Ir1 Sn2 (space group Fm-3m), substitutional As impurity at the Sn site, on 1 of 16 sublattice sites by SCAN -> density of states within about 0.4 eV of the Fermi level 0.402 states/eV per atom
Cu2 Pd1 Sc8 (space group C2/m) by HSE06 -> density of states within about 0.4 eV of the Fermi level 0.608 states/eV per atom